Simulation summary

ordered Rb0.5Na0.5Li2Sb (R-3m, No. 166) was studied in r²SCAN, where its atomic volume equals 25 Å³/atom.